Computed values

Within SCAN, a Pt dopant on an Al site in RuAl2 (I4/mmm, tetragonal) (substitution level 1/18) (remark: doubtful: it includes the strain energy of another functional's geometry) is found to have a substitution energy of 0.00 eV.
A B dopant on a Sn site in chalcopyrite zinc tin phosphide (substitution level 1/10) was studied in PBEsol, where its substitution energy equals 0.98 eV.
Within r²SCAN+D3(BJ)-ATM, Zn substituting for Li (site 2 of 3) in Li5HF4 (R-3m) (1 in 20) is found to have a substitution energy of 4.01 eV.
A Ti dopant on an Y site in Mg2YAg (Cmcm, orthorhombic) (substitution level 1/8) was studied in PET-OMat-S (machine-learned potential), where its substitution energy equals 1.63 eV.
A Te dopant on a Sn site in stannite-type CCdTS (substitution level 1/4) was studied in PBEsol, where its substitution energy equals 2.13 eV.
P substituting for As in Rb2KAs (P63/mmc) (1 in 8) was studied in r²SCAN, where its substitution energy equals 0.50 eV.
An I dopant on a Se site in ZrGaSe (P4/nmm, tetragonal) (substitution level 1/8) was studied in LDA (remark: doubtful: it includes the strain energy of another functional's geometry), where its substitution energy equals 1.06 eV.
A Sb dopant on a Si site in anticotunnite magnesium silicide (substitution level 1/16) was studied in r²SCAN, where its substitution energy equals -0.78 eV.
A Mg dopant on an Au site in CaYAuSeTe2 (Cmcm, orthorhombic) (substitution level 1/6) was studied in r²SCAN, where its substitution energy equals -0.87 eV.
Within MS-B86bl, a Mn dopant on a Pd site in PdIn (Pm-3m, cubic) (substitution level 1/16) (remark: doubtful: it includes the strain energy of another functional's geometry) is found to have a substitution energy of 1.39 eV.
Within PET-OMAD-S (machine-learned potential), a Ge dopant on a Sb site in Al6P5Sb (C2, monoclinic) (substitution level 1/4) is found to have a substitution energy of 0.85 eV.
Within r²SCAN, a Pt dopant on a Ru site in SrRuIrSi2 (I-4m2, tetragonal) (substitution level 1/5) is found to have a substitution energy of -0.53 eV.
Within PET-MAD-S 1.6 (machine-learned potential), As substituting for S (next to 1 Mo and 2 Re) in NbMo2ReS8 (Pmm2) (1 in 16) (remark: doubtful: it includes the strain energy of another functional's geometry) is found to have a substitution energy of 0.71 eV.
Ag substituting for Ir (next to 7 Ir and 5 Ti) in TiIr2 (C2/m) (1 in 24) was studied in PBEsol, where its substitution energy equals 1.59 eV.
Ni substituting for Hf in cubic Hf3N4 (I-43d) (1 in 12) was studied in r²SCAN, where its substitution energy equals 7.24 eV.
Within PBEsol, a Sn dopant on a Mg site in Ba2MgPtO6 (Fm-3m, cubic) (substitution level 1/4) is found to have a substitution energy of 1.13 eV.
A Sn dopant on an In site (site 2 of 2) in Sc12ZnIn3 (P4/mmm, tetragonal) (substitution level 1/6) was studied in PBEsol, where its substitution energy equals -0.66 eV.
A Cu dopant on an Ag site in SrMg9Ag2 (P6/mmm, hexagonal) (substitution level 1/12) was studied in PBEsol, where its substitution energy equals 0.41 eV.
Within HSE06, a Li dopant on a Co site in Co3Si (P63/mmc, hexagonal) (substitution level 1/18) is found to have a substitution energy of -0.42 eV.
Within mBEEF, a Hf dopant on an Y site in Ba2YOsO6 (Fm-3m, cubic) (substitution level 1/4) (remark: not the ground state; doubtful: it includes the strain energy of another functional's geometry) is found to have a substitution energy of 0.08 eV.
Within HSE06+D3(BJ), a P dopant on a S site (site 4 of 4) in W2VReS8 (Pmm2, orthorhombic) (substitution level 1/16) (remark: doubtful: it includes the strain energy of another functional's geometry) is found to have a substitution energy of 1.94 eV.
Within r²SCAN+rVV10, an In dopant on a Sn site in Mg2SnGeN4 (Pmn21, orthorhombic) (substitution level 1/4) is found to have a substitution energy of 1.75 eV.
A Hf dopant on an Y site in YSc2Al (P4/mmm, tetragonal) (substitution level 1/8) was studied in r²SCAN, where its substitution energy equals 0.08 eV.
Se substituting for Cl in SrH4O2Cl2 (C2/c) (1 in 8) was studied in r²SCAN+D3(BJ), where its substitution energy equals 3.40 eV.
Within HSE06, a Cl dopant on an O site in anti-ThCr2Si2-type La2BiO2 (substitution level 1/10) is found to have a substitution energy of 3.13 eV.
Within PBEsol, a Br dopant on a Se site (site 3 of 3) in Cd2Hg3Se3Te2 (Cm, monoclinic) (substitution level 1/9) (remark: doubtful) is found to have a substitution energy of -0.30 eV.
Te substituting for As (site 2 of 5) in In2Ga2BAs5 (Cm) (1 in 15) was studied in PET-MAD-S 1.6 (machine-learned potential), where its substitution energy equals 0.41 eV.
Within WC, a Sb dopant on a Bi site in La5Rh2Bi (Fmmm, orthorhombic) (substitution level 1/4) (remark: doubtful: it includes the strain energy of another functional's geometry) is found to have a substitution energy of -0.47 eV.
Within HSE06, a Te dopant on a S site (site 4 of 4) in Hg2ZnS2Se (Cm, monoclinic) (substitution level 1/12) (remark: doubtful: it includes the strain energy of another functional's geometry) is found to have a substitution energy of 0.38 eV.
Within PBEsol, an Ag dopant on a Ni site (6-fold site) in CaNi5In (C2/m, monoclinic) (substitution level 1/30) is found to have a substitution energy of 0.40 eV.
Within PET-OMat-S (machine-learned potential), an Al dopant on a Zn site in Ba4AgZn (P4/mmm, tetragonal) (substitution level 1/4) is found to have a substitution energy of 0.10 eV.
A Bi dopant on a Mo site (next to 6 Se) in a sheet of NbMo2Se4Te2 (substitution level 1/6) was studied in PBEsol, where its substitution energy equals 3.43 eV.